When Ti6O (P-31m) (+3.6% uniaxial strain along [0001]) is calculated with PBEsol, the lowest optical phonon at the zone centre (negative if imaginary) is 136.3 cm⁻¹.
When Pb<sub>5</sub>Sn<sub>3</sub>Se<sub>8</sub> (R-3m) is calculated with HSE06, the energy of formation is -0.52 eV/atom.
We ran HSE12s on ZrNi<sub>2</sub>Si<sub>2</sub> (I4/mmm) (-2.25% biaxial strain in the (110) plane) and found that its calculated band gap is 0.00 eV.
We ran HSE06 on V3GeS8 (Immm) (remark: doubtful: the cell and its end members may not have kept one structure) and found that its energy of mixing from VS2 and GeS2 in the P42/mnm structure is -118.8 meV/atom.
We ran PBEsol on HfTi<sub>2</sub>Ga (Pmmm) (remark: without LO-TO splitting) and found that its top optical phonon is 238 cm-1.
We ran r2SCAN on InGa3P3Sb (P3m1) and found that its volume is 23.7 Å³/atom.
When GaTaO4 (Cmmm) (+3% uniaxial strain along [010]) is calculated with HSE06+BSE, the binding energy of the lowest direct exciton is 0.458 eV and the refractive index at 589 nm with excitons is 2.213.
When RbCaAt<sub>3</sub> (P6<sub>3</sub>/mmc) (on the lattice of CsCaAt3) is calculated with PBEsol (remark: without LO-TO splitting), the top optical phonon is 227 cm-1.
When inverse Heusler Ti<sub>2</sub>CoGe is calculated with LDA, the density of states within about 0.2 eV of the Fermi level is 0.665 states/eV per atom, the mean Fermi velocity is 1.448 10⁵ m/s, the spin polarisation near the Fermi level is 29.30 % and the largest spin moment on one atom is 1.642 μB.
When Ta<sub>2</sub>CSn (R-3m) is calculated with MACE-MPA-0 (machine-learned potential), the volume is 16.3 Å³/atom.
When Cu<sub>2</sub>GeTe<sub>3</sub> (Imm2) (-1% biaxial strain in the (010) plane) is calculated with PBEsol, the density of states within about 0.2 eV of the Fermi level is 0.169 states/eV per atom, the energy relative to the unstrained cell is 1.730 meV/atom and the mean in-plane stress, positive in tension is -1.091 GPa.
When YAlSi<sub>2</sub>O<sub>7</sub> (C2) is calculated with PBEsol, the calculated smallest direct gap is 4.872 eV.